orthorhombic CaNi₂P₄ (calcium nickel phosphide) (Fddd, orthorhombic), (100) surface plane, thickness t = 3.8 Å
functional: DFT-LDA
density of electronic states g(E) within roughly 0.2 eV on either side of the Fermi level: 0.413 states/eV per atom

hexagonal intermetallic ZrAu₂Al(101̄0) surface (P6₃/mmc, hexagonal), thickness t = 11.5 Å
functional: MS-B86bl
density of electronic states g(E) within roughly 0.2 eV on either side of the Fermi level: 0.533 states/eV per atom

tetragonal intermetallic Co₃Ag₂Cu₂ (I4mm, tetragonal)
functional: r2SCAN meta-GGA
density of electronic states g(E) within roughly 0.2 eV on either side of the Fermi level: 0.524 states/eV per atom
spin polarization near E_F: -45.41 %
maximum local spin moment: 1.925 Bohr magnetons

Pd2Au5Ag2 (C2/m)
functional: SCAN+rVV10
density of electronic states g(E) within roughly 0.2 eV on either side of the Fermi level: 0.315 states/eV per atom

rhombohedral intermetallic Co₃Zn (R3̄m, rhombohedral)
functional: HSEsol
density of electronic states g(E) within roughly 0.2 eV on either side of the Fermi level: 0.368 states/eV per atom
spin polarization near E_F: -42.50 %
maximum local spin moment: 2.004 Bohr magnetons

Co3Pt3Ni (R3m)
functional: DFT (PBEsol)
density of electronic states g(E) within roughly 0.2 eV on either side of the Fermi level: 1.048 states/eV per atom
spin polarization near E_F: -58.87 %
maximum local spin moment: 1.936 Bohr magnetons

hexagonal intermetallic Mg₃Y₃IrZn₂ (P6̄2m, hexagonal)
functional: optB88-vdW
density of electronic states g(E) within roughly 0.2 eV on either side of the Fermi level: 1.154 states/eV per atom

rhombohedral Au₄In₂Sb (gold indium antimonide) (R3̄m, rhombohedral), (101̄1) surface plane, thickness t = 9.4 Å
functional: DFT (PBEsol)
density of electronic states g(E) within roughly 0.2 eV on either side of the Fermi level: 0.396 states/eV per atom